DFT results

## tetragonal Ti$_3$NbRu$_4$ intermetallic (P4/mmm), neutral titanium vacancy (VTi) (site 1 of 2), 32-atom host supercell, chemical potentials taken from the elemental phases
DFT (r2SCAN) results
remark: doubtful
formation energy: 3.15 eV